DFT results

We ran DFT-HSE06 on NiAs-type beryllium telluride in P6₃/mmc and found that its calculated E_g is 0.00 eV. When BeTe (F-43m) is measured, the band gap is 2.8 eV.

When TiVGe in I4/mmm is calculated with DFT-HSE06, the calculated E_g is 0.00 eV.

We ran DFT-PBEsol on FrLaS2 in P63/mmc and found that its softest optical mode frequency at q = 0 (negative if unstable) is 34.73 cm^-1, its ⟨ε_∞⟩ is 5.164, its n_avg (long-wavelength limit, mean over directions) is 2.272 and its optical anisotropy Δn (n_e − n_o) is -0.123.

We ran optPBE-vdW on InCuSe₂ in R3̄m (using the YCuSe₂ cell parameters) and found that its calculated E_g is 0.00 eV. Experiment gives unstrained InCuSe2 (chalcopyrite, I-42d) a band gap of 1.0 eV (298 K).

When CaMg₂Sb₂ in P3̄m1 (+3% (0001) biaxial strain) is calculated with DFT-PBEsol, the strain energy per atom is 14.04 meV per atom and the ⟨σ_∥⟩ (tension positive) is 2.585 GPa.

We ran HSE06+BSE on Y₂ScAlO₆ in R3̄ and found that its electron–hole binding energy of the lowest direct excitonic state is 0.680 eV and its real part of the complex refractive index at 589 nm with excitonic effects is 2.074.

We ran r²SCAN+SOC on YLu₃Zr₂P₆ in Amm2 (+1.5% (010) biaxial strain) and found that its N(E) within ~0.4 eV of E_F is 0.261 states/eV per atom.

When Mg₃Pt₃Ge in R3̄m is calculated with DFT-PBEsol (remark: without LO-TO splitting), the highest Γ-point phonon frequency is 354 cm^-1.